Simulation summary

RPBE predicts that a (1 3 0)-oriented surface of GaTi4N2 (Cmcm) has a ΔE_Cl (RPBE) of -2.343 eV. RPBE predicts that a (0 1 0)-oriented surface of orthorhombic TiGdO3 has a ΔE_Cl (RPBE) of -3.02 eV.